crystal; symmetry; theory; result
Hf4TaGe3; I4/mcm; DFT-PBEsol; "crystal density 12.88 g cm⁻³; formation energy with respect to competing phases 35 meV per atom; density of states at the Fermi level 0.57 per eV per atom"
FeIr₄Ga₃; R3; DFT-r2SCAN; bulk modulus B 225 GPa
MgPd₂Al; I4/mmm; DFT-r2SCAN; atomic volume 14.8 Å³/atom
Al3RhO6; R3; DFT-r2SCAN; atomic volume 9.0 Å³/atom